Simulation summary

Crystal	Space group	Functional	Hole mass (harmonic mean over directions) [m_e]	Highest zone-centre vibration of the computed cell [cm⁻¹]	Energy of mixing from CuGaSe2 and CuGaS2 in the I-42d structure [meV/atom]
Cu$_{2}$Ga$_{2}$SeS$_{3}$	C2	r2SCAN	0.394	349.9	5.058